Simulation summary

Task: estimate the DFT (r2SCAN) result for Hf2ZrCoCu2Al3 (space group Amm2).
Answer: volume 15.9 Å³/atom

Q: What does optB88-vdW give for V_B× in HgB2C8N8 (space group P-3m1) (38-atom cell) (remark: doubtful: the run may have ended in a false, metastable or unconverged electronic or spin state)?
A: The calculated gap between filled and empty levels is 0.000 eV.

Task: estimate the DFT (r2SCAN) result for SrPtSn3 (space group Fmm2).
Answer: bulk modulus 70 GPa

Task: estimate the DFT (r2SCAN) result for a (10-10)-oriented surface of MgLa3Al2 (space group P-3m1) (9.3 Å film).
Answer: work function 3.20 eV

Q: What does SOGGA give for Cl substituting for S (5-fold site) in BaLaAgS3 (space group Cmcm) (1 in 18) (remark: doubtful: it includes the strain energy of another functional's geometry)?
A: The substitution energy is 0.23 eV.

Q: What does MACE-MPA-0 (machine-learned potential) give for K2LiBP2 (space group C2/m)?
A: The volume is 24.2 Å³/atom.

Q: What does HSE12s give for Ba2FeTaO6 (space group P4/mmm) (remark: not the ground state)?
A: The density of states within about 0.4 eV of the Fermi level is 0.000 states/eV per atom and the largest spin moment on one atom is 4.292 μB.

Q: What does LDA+U give for Na_Ti in lithium niobate-type MgTiO3 (1 in 8)?
A: The calculated widest gap near the Fermi level is 3.073 eV and the calculated gap between filled and empty levels is 0.132 eV.
In experiments on undoped MgTiO3 (R-3), the band gap is 3.7 eV (298 K).